Calculated properties

With HSE, we obtain for PdSnSb in P21/c a calculated band gap including spin-orbit coupling of 0.00 eV.